crystal; symmetry; theory; lattice thermal conductivity along a at 300 K by the Boltzmann equation in HSE06 [W/(m K)]; lattice thermal conductivity along b at 300 K by the Boltzmann equation in HSE06 [W/(m K)]; lattice thermal conductivity along c at 300 K by the Boltzmann equation in HSE06 [W/(m K)]; free path beyond which half of the heat is carried at 300 K by the Boltzmann equation in HSE06 [nm]; mean lattice thermal conductivity with one isotope of each element at 300 K by the Boltzmann equation in HSE06 [W/(m K)]; share of the heat-carrying phonons' scattering that is by four-phonon collisions at 300 K by the Boltzmann equation in HSE06 [%]
HfSnO₄; Pc, monoclinic; HSE06; 7.50; 8.55; 5.21; 37.8; 7.09; 4.7
CdIr₂Se₄; P3̄m1, trigonal; HSE06; 1.86; 1.86; 0.56; 8.5; 1.44; 21.6